1. pristine Ru(0001), bis(cyclopentadienyl)dimethylhafnium adsorbed on a full inhibitor layer of acetylacetone (enol) (bound by Hacac → C5H7O2* + ½ H2; 2.5 per nm²), supercell area of 1.57 nm²: r2SCAN+rVV10 d_min(H_molecule–O_inhibitor) 2.34 Å, precursor Hf height relative to the top of the undisturbed layer (highest heavy atom) 0.4 Å, net Bader charge on the adsorbed molecule 0.00 e
2. amorphous HfO2 with 6.7 OH per nm², reaction O-H* + Hf(MeCp)2Me2 → O-Hf(MeCp)Me2* + MeCpH (Hf(MeCp)2Me2 = dimethylbis(methylcyclopentadienyl)hafnium) at a full inhibitor layer of acetylacetone (enol) (bound by Hacac + OH* → C5H7O2* + H2O; 3.3 per nm²), less one molecule per cell,, 1.19 nm² cell, gas at 10 Pa: transition-state theory on r2SCAN+rVV10 (remark: not checked against measurements; from a constrained structure, not a true saddle; one patch of a glass that a learned potential made; the final products' energy is unknown; with estimated vibrations) log10 of the net rate per site in s⁻¹ at 150 °C, ignoring competing reactions -40.7, log10 of the net rate per site in s⁻¹ at 250 °C, ignoring competing reactions -33.4, log10 of the net rate per site in s⁻¹ at 350 °C, ignoring competing reactions -28.5